crystal & space group & functional & remark & highest zone-center phonon [cm-1] \\
\hline
sodium niobate & #167 & r2SCANh & without LO-TO splitting & 828 \\